r²SCAN+rVV10 predicts that the reaction O-Ta(NMe2)4* → O-TaH(NMe2)3* + MeN=CH2 (β-hydride elimination; following O-H* + Ta(NMe2)5 → O-Ta(NMe2)4* + HNMe2; the grafted Ta is bonded to one O of the surface) on (101)-oriented alpha-cristobalite SiO₂ with a silanol number of 4.9 OH/nm2 (all single silanols) (periodic cell with a 1.63 nm² cross section) (remark: the saddle may be that of another motion) has a TS bond length of the new Ta-H bond of 1.81 Å, a TS bond length of the scissile C-H bond of 2.29 Å and a TS bond length of the scissile Ta-N bond of 2.58 Å.